Computed values

Task: estimate the DFT (r2SCAN) result for NbCu5 (P6322) (remark: doubtful: the average over energy may be far from the value at the Fermi level itself, and can even change the other way).
Answer: density of states within about 0.4 eV of the Fermi energy 0.570 states/eV per atom

Task: estimate the SevenNet-0+D3(BJ) (machine-learned potential) result for Ba₃ZrPb₂O₉ (P-3m1).
Answer: bulk modulus B0 116 GPa

Task: estimate the PBE+D3(BJ) result for YTaIBr7 (P1).
Answer: electron effective mass 1.53 m_e

Q: What does MACE-MPA-0 (machine-learned potential) give for PbZnSSe (R3m) (remark: doubtful: it relaxed to a cell whose proportions differ from the given one's by over 8%)?
A: The lowest zone-center optical phonon frequency (negative if imaginary) is 26.96 1/cm.